Simulation summary

| Compound | Space group | Functional | Result | experimental value |
|---|---|---|---|---|
| calcium dicarbide (CaC2) | I4/mmm | r2SCAN+rVV10 | ρ 2.26 g/cm³; decomposition energy (negative if stable) 109 meV atom⁻¹; crystal binding energy relative to isolated atoms 6.02 eV/atom | density 2.2 g/cm³ (298 K) |
| LuY3H4 | Fm-3m | r2SCAN meta-GGA | volume 16.7 Å3/atom | - |